Simulation summary

crystal & space group & theory & energy relative to the composition-weighted average of Cu₃Ge and Cu₃Ga in their Pmmn forms [meV per atom] \\
\hline
Cu6GaGe & Pmm2 & PET-OMAD-S (machine-learned potential) & -2.376 \\